crystal & case & functional & remark & core-level C 1s binding-energy shift (relative to C bonded to 2 H, N and C in gaseous Hf(NEt2)4, a mean over 8 such atoms) [eV] \\
\hline
α-cristobalite SiO2(101) with 4.9 single silanols per nm² & C atom (in C8H21HfN2O; bonded to 2 H, N and C; one of 4 alike) of the adsorbed product of the step O-Hf(NEt2)3* + H2O → O-Hf(NEt2)2(OH)* + HNEt2 (earlier: Hf(NEt2)4 binds at O-H and loses NEt2 as HNEt2), coverage 0.61 per nm² & HSE06 ΔSCF on r²SCAN+rVV10 geometries & not checked against measurements; the product may have lower forms & -0.13 \\